| formula | space group | system | theory | remark | result | lab value |
|---|---|---|---|---|---|---|
| SnGeSe2 | Pmc21 | sheet, 2 layers | rev-vdW-DF2 | - | energy of cleavage 0.52 J/m^2 | - |
| (010) GaAl2As3 surface | Imm2 | slab thickness = 12.1 Å | DFT (PBE) | - | ionization potential (IP) 5.14 eV | - |
| Mg4ZnCd2O7 | Cm | - | SevenNet-l3i5 (machine-learned potential) | - | incompressibility 144 GPa | - |
| MoSSe | P-3m1 | sheet, 2 layers | PBE+D3(BJ) | - | energy of cleavage 0.56 J/m^2 | - |
| Sb2Te3 | R-3m | two-dimensional crystal, 3-layer stack | r2SCAN+D3(BJ) | - | theoretical VBM–CBM gap 0.32 eV | bulk Sb2Te3 (tetradymite, R-3m): band gap 0.3 eV (298 K) |
| InSe | R3m | - | DFT-LDA | - | atomic volume 27.9 Å^3/atom | - |
| HfVSe4 | P2/m | - | DFT-LDA | - | net magnetic moment μ 0.16 μ_B/atom | - |
| CuPt-ordered Ga2AsSb | R3m | (11-20) surface, 4.2 Å film | DFT (PBE) | - | surface energy 0.36 J/m^2 | - |
| α-Ga2O3 | R-3c | - | r2SCAN meta-GGA | - | highest Gamma-point phonon wavenumber of the calculated cell 699.7 cm^-1 | - |
| SrMg3 | P63/mmc | - | r2SCAN meta-GGA | doubtful | electronic density of states near the Fermi level (within about 0.4 eV) 0.623 states/eV per atom | - |
| PdTe2 | P-3m1 | Mo on the Pd site, biaxial ε∥ = -1% on (0001), 16.7% Mo | DFT (PBEsol) | - | electronic density of states near the Fermi level (within about 0.4 eV) 0.545 states/eV per atom | - |
| Na2Zn2AsSb | P4mm | Li on the Zn site, with 12.5% lithium | revPBE | - | electronic density of states near the Fermi level (within about 0.4 eV) 0.143 states/eV per atom | - |
| InGa5P3SbAs2 | Pm | - | DFT (PBEsol) | doubtful: the gap is so narrow that the bands may be inverted | me* 0.04 m0 | - |
| ordered Si0.5Sn0.375Ge0.125 | Pm | - | DFT (PBE) | - | heat of formation 0.12 eV atom⁻¹ | - |
| rock-salt PbTe | Fm-3m | (001) surface, 19.3 Å film | SCAN | - | ionization potential (IP) 4.68 eV | PbTe (Fm-3m): ionisation energy 5 eV (photoemission threshold) |
| CrAlO2Cl2 | Pmm2 | - | HSE06 hybrid DFT | - | theoretical VBM–CBM gap 3.61 eV | - |